Computed values

HSEsol run on Sn3S5Se (space group P31m, #157), (0001) biaxial strain, ε = -1.5% finished: calculated band gap = 2.0 eV
HSE06 run on yttrium lutetium oxide (YLuO3) (space group Pnma, #62) finished: calculated band gap = 6.1 eV
r²SCAN+D3(BJ)-ATM run on high-temperature hexagonal barium aluminum oxide finished: static dielectric constant = 12
HSE12 run on Cu2Sb-type MnAlGe (space group P4/nmm), -1% biaxial strain in the (110) plane (remark: doubtful) finished: total energy per atom referenced to zero strain = 2.073 meV/atom, avg. in-plane stress (+ = tension) = -1.967 GPa